Within PBEsol, Ga1 Sb1 (F4̄3m, cubic) (stretched equally in all directions within (110), thickness unconstrained) is found to have an average in-plane true stress at 12% biaxial strain of 8.03 GPa, an average in-plane true stress at 14% biaxial strain of 8.40 GPa and an average in-plane true stress at 16% biaxial strain of 8.23 GPa.
Within RPBE, As1 In1 (F4̄3m, cubic) (stretched equally in all directions within (111), thickness unconstrained) is found to have an average in-plane true stress at 12% biaxial strain of 6.71 GPa, an average in-plane true stress at 14% biaxial strain of 7.08 GPa, an average in-plane true stress at 16% biaxial strain of 7.32 GPa, an average in-plane true stress at 18% biaxial strain of 7.44 GPa, an average in-plane true stress at 20% biaxial strain of 7.46 GPa and an average in-plane true stress at 22% biaxial strain of 7.39 GPa.
Within RPBE, C1 Si1 (F4̄3m, cubic) (stretched equally in all directions within (100), thickness unconstrained) is found to have an average in-plane true stress at 12% biaxial strain of 34.6 GPa, an average in-plane true stress at 14% biaxial strain of 38.2 GPa, an average in-plane true stress at 16% biaxial strain of 41.2 GPa, an average in-plane true stress at 18% biaxial strain of 43.6 GPa, an average in-plane true stress at 20% biaxial strain of 45.4 GPa and an average in-plane true stress at 22% biaxial strain of 46.8 GPa.